Al6SbPAs4 in Cm, monoclinic / HSE06 hybrid DFT (remark: doubtful: it includes the strain energy of another functional's geometry) / energy of mixing from Al3PAs2 and Al3SbAs2 in the Imm2 structure 9.672 meV/atom